We ran r2SCAN meta-GGA on H6 Rb2 Zr1 (space group No. 40) and found that its field gradient Vzz (Rb) is 8.00 ×10²¹ V/m², its field gradient's asymmetry (Rb) is 0.57, its quadrupole coupling size (Rb) is 25.8 MHz, its highest NQR line (Rb) is 13.6 MHz, its field gradient Vzz (Zr) is 5.43 ×10²¹ V/m² and its field gradient's asymmetry (Zr) is 0.96.
We ran r2SCAN+rVV10 on Ca1 Sr2 Te4 Y1 (space group No. 10) and found that its field gradient Vzz (Ca) is 0.19 ×10²¹ V/m², its field gradient's asymmetry (Ca) is 0.37, its quadrupole coupling size (Ca) is 0.187 MHz, its highest NQR line (Ca) is 0.039 MHz, its field gradient Vzz (Y) is -0.31 ×10²¹ V/m² and its field gradient's asymmetry (Y) is 0.15.
We ran r2SCAN meta-GGA on ordered Mg0.7Zn0.3 (space group No. 186) and found that its field gradient Vzz (Zn) is -0.50 ×10²¹ V/m², its field gradient's asymmetry (Zn) is 0.60, its quadrupole coupling size (Zn) is 1.47 MHz and its highest NQR line (Zn) is 0.417 MHz.
When AlSeI (space group Pca21) is calculated with r2SCAN+rVV10, the field gradient Vzz (Al) is -1.42 ×10²¹ V/m², the field gradient's asymmetry (Al) is 0.10, the quadrupole coupling size (Al) is 5.04 MHz, the highest NQR line (Al) is 1.51 MHz, the field gradient Vzz (Se) is -15.7 ×10²¹ V/m² and the field gradient's asymmetry (Se) is 0.14.